beta-PbO (Pbcm), sheet, 1 layer by r²SCAN+rVV10 → hole mass (harmonic mean over directions) 1.552 m_e
ordered CdS0.2Se0.8 (R3m) by RPBE → hole mass (harmonic mean over directions) 0.222 m_e